With PBEsol ΔSCF on r2SCAN+rVV10 geometries, we obtain for an F atom (bonded to B, and to Hf of the surface; one of 2 alike) of intact adsorbed BF3 on clean monoclinic HfO2(-111) surface (adsorption density 0.76 nm⁻²) (remark: its lab check passed, but had no case like this) a F 1s binding energy (referenced to the vacuum level of the adsorbate-free surface, calibrated to one measured line) of 691.38 eV.
Calculations on an F atom (in FXe; bonded to Xe) of reacted XeF2 (split into FXe (on O) and F (on Zn)) on fluorinated ZnO(10-10) surface of wurtzite, 11.9 F per nm² (adsorption density 0.75 nm⁻²) with r2SCAN ΔSCF on r2SCAN+rVV10 geometries (remark: its lab check passed, but had no case like this; the surface is metastable, as it has a lower form; other products may be lower; less sure, as electrons probably drifted into a level that the hole pulls down) yield a F 1s binding energy (referenced to the vacuum level of the adsorbate-free surface, calibrated to one measured line) of 689.93 eV.